DFT results

At the r2SCAN+rVV10 level, a C atom (in C4H10GaO3; bonded to 2 H, C and Ga; one of 2 alike) of the adsorbed product of the step O-GaEt2* + O3 → O-GaEt(CH2CH2-OOOH)* (earlier: GaEt3 binds at O-H and loses Et as C2H6) on α-cristobalite SiO2(101) surface with 4.9 single silanol groups per nm² (adsorbed at an areal density of 0.61/nm²) (remark: the product may have lower forms) shows a carbon–hydrogen bond length of 1.09 Å, a d(C–C) of 1.52 Å, a carbon–gallium bond length of 1.96 Å and a z coordinate relative to the highest non-hydrogen atom of the slab without adsorbate of 1.7 Å.